First-principles data

We ran r2SCAN meta-GGA on Ti4Pd5Al (space group Pmmm) and found that its shear modulus is 59.7 GPa, its elastic modulus (E) is 160 GPa, its Poisson's coefficient ν is 0.34, its mass per unit volume is 8.17 g/cm3, its modulus of hydrostatic compression is 163 GPa and its elastic anisotropy (universal index) is 1.5.

When Pd5Pt (space group No. 65) is calculated with r2SCAN meta-GGA, the shear modulus is 58.3 GPa, the elastic modulus (E) is 159 GPa, the Poisson's coefficient ν is 0.36, the mass per unit volume is 13.4 g/cm3, the modulus of hydrostatic compression is 196 GPa and the elastic anisotropy (universal index) is 0.97.

When NiAuZn6 (space group No. 123) is calculated with r2SCAN meta-GGA, the shear modulus is 38.5 GPa, the elastic modulus (E) is 105 GPa, the Poisson's coefficient ν is 0.36, the mass per unit volume is 9.82 g/cm3, the modulus of hydrostatic compression is 125 GPa and the elastic anisotropy (universal index) is 1.5.

When AgNbS3 (space group P-1) is calculated with r²SCAN+rVV10, the shear modulus is 19.8 GPa, the elastic modulus (E) is 51.8 GPa, the Poisson's coefficient ν is 0.31, the mass per unit volume is 5.19 g/cm3, the modulus of hydrostatic compression is 35.6 GPa and the elastic anisotropy (universal index) is 5.4.

We ran r2SCAN meta-GGA on Li7Sn3 (space group No. 11) and found that its shear modulus is 25.6 GPa, its elastic modulus (E) is 60.7 GPa, its Poisson's coefficient ν is 0.18, its mass per unit volume is 3.69 g/cm3, its modulus of hydrostatic compression is 32.0 GPa and its elastic anisotropy (universal index) is 2.8. Measurements on it find a density of 3.72 g/cm³ (monoclinic, directly measured density).

When AgAlGeS4 (space group No. 82) is calculated with r2SCAN meta-GGA, the shear modulus is 18.4 GPa, the elastic modulus (E) is 47.9 GPa, the Poisson's coefficient ν is 0.30, the mass per unit volume is 3.50 g/cm3, the modulus of hydrostatic compression is 40.1 GPa and the elastic anisotropy (universal index) is 1.2.

We ran r2SCAN meta-GGA on Gd5Ru2O12 (space group No. 12) and found that its shear modulus is 69.3 GPa, its elastic modulus (E) is 182 GPa, its Poisson's coefficient ν is 0.31, its mass per unit volume is 7.59 g/cm3, its modulus of hydrostatic compression is 161 GPa and its elastic anisotropy (universal index) is 0.17.

When TiAg4 (space group No. 87) is calculated with r2SCAN meta-GGA, the shear modulus is 42.9 GPa, the elastic modulus (E) is 114 GPa, the Poisson's coefficient ν is 0.33, the mass per unit volume is 9.36 g/cm3, the modulus of hydrostatic compression is 111 GPa and the elastic anisotropy (universal index) is 1.2.

We ran r2SCAN meta-GGA on Pr7Ni3 (space group No. 186) and found that its shear modulus is 10.5 GPa, its elastic modulus (E) is 29.2 GPa, its Poisson's coefficient ν is 0.40, its mass per unit volume is 6.96 g/cm3, its modulus of hydrostatic compression is 46.7 GPa and its elastic anisotropy (universal index) is 0.55.

We ran r2SCAN meta-GGA on Y8Ag2Ga (space group No. 12) and found that its shear modulus is 25.8 GPa, its elastic modulus (E) is 66.7 GPa, its Poisson's coefficient ν is 0.29, its mass per unit volume is 5.38 g/cm3, its modulus of hydrostatic compression is 53.1 GPa and its elastic anisotropy (universal index) is 0.64.

We ran r2SCAN meta-GGA on LaYCo2 (space group Pmc21) and found that its shear modulus is 20.3 GPa, its elastic modulus (E) is 53.2 GPa, its Poisson's coefficient ν is 0.31, its mass per unit volume is 6.22 g/cm3, its modulus of hydrostatic compression is 40.1 GPa and its elastic anisotropy (universal index) is 1.7.

When Y2Au2Si3 (space group No. 63) is calculated with r2SCAN meta-GGA, the shear modulus is 56.5 GPa, the elastic modulus (E) is 146 GPa, the Poisson's coefficient ν is 0.29, the mass per unit volume is 8.17 g/cm3, the modulus of hydrostatic compression is 115 GPa and the elastic anisotropy (universal index) is 0.11.